AgCuGa2O4 [P-6m2] by SCAN (remark: doubtful: it includes the strain energy of another functional's geometry) → E_f -1.49 eV/atom
CsZrBr3 [P6_3/mmc] by PET-MAD-S 1.6 (machine-learned potential) → E_f -1.75 eV/atom
LaScTa2O8 [I-4] by SevenNet-l3i5+D3(BJ) (machine-learned potential) → E_f -3.18 eV/atom
NaLi7HfO6 [P1] by SevenNet-0 (machine-learned potential) → E_f -2.16 eV/atom